First-principles data

splitting of chemisorbed CH3C(CH3)N into adsorbed CH3C(CH2)N and a hydrogen adatom on Al-terminated θ-CuAl2(001) by optB88-vdW//rev-vdW-DF2 (remark: not checked against measurements) => energy change of the surface reaction, each species adsorbed on its own 0.16 eV
the reaction Mo(C6H6)* + O* → Mo(cyclo[CCHCHCHCHCH])* + OH* on Mo(111) by r2SCAN+rVV10//rev-vdW-DF2 (remark: the same calculation in rev-vdW-DF2 missed its lab check) => transition-state energy relative to the separately adsorbed reactants 1.30 eV
gas-phase ligand-exchange reaction RuF5 + SiH2Cl2 → RuClF4 + SiH2ClF by ωB97X-D3(BJ) => R_Ru–F (reacting bond in reactant 1) 1.83 angstrom, MBO of the reacting Ru–F bond in reactant 1 0.89, Hirshfeld atomic charge on ruthenium in reactant 1 1.02 e, reacting Si-Cl bond distance in reactant 2 2.04 angstrom, Si–Cl Mayer bond order in the second reactant (reacting bond) 1.18, Hirshfeld partial charge on the Si atom of the second reactant 0.35 e
ε-CoSi, antimony at the cobalt position by DFT-r2SCAN (remark: not checked against measurements) => relaxation volume 16.2 Å³, formation energy sensitivity to equibiaxial tensile strain in the (001) plane, ∂E_form/∂ε -308 meV/%, dE_f/dε (uniaxial stress ∥ [100], tensile ε > 0) -111 meV/%